Computed values

SCAN gives cubic zirconium(III) nitride a density of states within about 0.2 eV of the Fermi level of 0.322 states/eV per atom and a mean Fermi velocity of 10.45 10⁵ m/s.
DFT (PBE) predicts that RbNbF3 [Pm-3m] (remark: doubtful: a missing or small moment may come from starting with too little spin, or none) has an energy of formation of -2.07 eV/atom.
DFT (PBE) predicts that Mn3Ir [P63/mmc] (+4.5% uniaxial strain along [1-100], other dimensions held) has a density of states within about 0.2 eV of the Fermi level of 1.133 states/eV per atom, an energy relative to the unstrained cell of 31.13 meV/atom and a uniaxial stress, positive in tension of 18.27 GPa.
vdW-DF-cx predicts that ScTaGe4 [F222] (-0.8% uniaxial strain along [100]) has a calculated band gap of 0.00 eV.
DFT (PBEsol) predicts that Cd3S2Se [P3m1] (-3% biaxial strain in the (10-10) plane, other dimensions held) has a mean electron mass of 0.10 m_e.
DFT (PBEsol) gives chalcopyrite magnesium germanium diarsenide a bulk modulus of 57 GPa.
DFT (PBEsol) gives Ga2Al2PAs3 [Cm] (-1% uniaxial strain along [100]) a longest distance from P to its first shell of neighbours of 2.393 Å and a mean transverse strain of 0.215 %.
PET-OMat-S (machine-learned potential) predicts that TiSiC2 [Pm] has a lowest optical phonon at the zone centre (negative if imaginary) of 95.32 cm⁻¹.